Simulation summary

Zr2FeSi2 (P4/mbm) by HSE06 -> calculated band gap 0.00 eV
Fe2PtNiN (P4/mmm), substitutional cobalt on the iron site, 1 out of 12 by r2SCAN+rVV10 -> density of states within about 0.4 eV of the Fermi level 0.587 states/eV per atom, spin polarisation near the Fermi level -66.13 %, net spin moment of the cell 38.73 μB, largest spin moment on one atom 2.911 μB
Cd2SeTe (Cm), (010) surface, 4.5 Å film by HISS -> calculated band gap 3.28 eV
K2Ag2GeS4 (Fddd), (001) surface, 10.4 Å film by HSE06 -> mean distance to the nearest neighbour 2.499 Å, distance between the film's outermost nuclei 7.992 Å, shortest distance between two atoms 2.220 Å
Hf2NiGe2 (C2/m), (010)-oriented surface, d_slab = 7.8 Å by LDA -> work function 4.29 eV
Nb2Cr3Si (P63/mmc), substitutional tantalum on the niobium site, doped with 25% tantalum by GGA-PBEsol -> density of states within about 0.4 eV of the Fermi level 0.590 states/eV per atom
Zr4NiCu (I422), substitutional tantalum on the zirconium site, 1 out of 16 by r²SCAN -> substitution energy 0.45 eV
TiCuAl4 (I4/mmm), neutral nitrogen interstitial defect, 24-atom host supercell by GGA-PBEsol -> density of states within about 0.4 eV of the Fermi level 0.506 states/eV per atom
Y6P5As (C2/m) by r²SCAN -> density of states within about 0.4 eV of the Fermi level 0.086 states/eV per atom
CaYAgAl (F-43m), (110)-oriented surface, d_slab = 7.7 Å by HSE06 -> calculated band gap 0.00 eV
Sc2Pd2Sn (P4/mbm), (100)-oriented surface, d_slab = 3.7 Å by r2SCAN+SOC -> work function 4.06 eV
PbPdO2 (Imma), neutral lead-on-palladium antisite defect, 32-site supercell, all Δμ = 0 relative to the elemental phases by GGA-PBEsol -> formation energy 0.41 eV